{"formula": "triclinic FeAl2SnO6", "sg": "P1, #1", "xc": "r2SCAN+U and HSE06", "static relative permittivity": 12}
{"formula": "MgHg2S3", "sg": "Cmc21", "case": "electrons", "xc": "r2SCAN+SOC", "(PF/τ)_max (300 K) [×10¹⁰ W/(m K² s)]": 1.6, "(PF/τ)_max (600 K) [×10¹⁰ W/(m K² s)]": 4.3, "(PF/τ)_max (900 K) [×10¹⁰ W/(m K² s)]": 7.7}